Computed values

DFT-PBEsol gives the band of the scissor of NH2 bonded to Si (2 modes per cell) at the reacting site after the step N-H* + HfCp(NMe2)3 → N-Hf(C5H5)(NMe2)2* + HNMe2 on β-Si3N4(0001) with 6.0 NH2 and 6.0 NH per nm² (1.5 nm² cell) (remark: not checked against measurements; the product may have lower forms; rough, from few k-points) an infrared intensity (per cell, summed over both in-plane directions) of 43 km/mol. rev-vdW-DF2 gives the band of the Hf-F stretch of F bonded to two Hf (mixed with the antisymmetric Hf-F stretch of F bonded to three Hf; skeletal bend at Hf bonded to five F and three O; 6 modes per cell) on fluorinated monoclinic HfO2(-111), with 18.3 F per nm² (1.3 nm² cell) (remark: not checked against measurements; less sure, as it couples to atoms that were held) an infrared intensity (per cell, field normal to the surface) of 47 km/mol. rev-vdW-DF2 predicts that the band of the bend of OH bonded to Si (the highest in wavenumber of 3 such; one mode per cell) at the reacting site after the step Mo(CO)6 → Mo(CO)5* + CO on (101) surface of α-cristobalite SiO2 with 4.9 Q³ silanols/nm² (1.6 nm² cell) (remark: not checked against measurements; the product may have lower forms) has an infrared intensity (per cell, field normal to the surface) of 22 km/mol. rev-vdW-DF2 predicts that the band of the Ge-Si stretch of SiH bonded to Ge and two Si (mixed with the motion of the slab's own bonds; one mode per cell) at the reacting site after the step SiH2* → SiH* + H* (bridging neighbouring atoms of two dimers in one row (Si and Ge)) on otherwise bare Si(001)-2×1 (2.4 nm² cell) (remark: not checked against measurements; the product may have lower forms; less sure, as it couples to atoms that were held) has an infrared intensity (per cell, field normal to the surface) of 0.3 km/mol.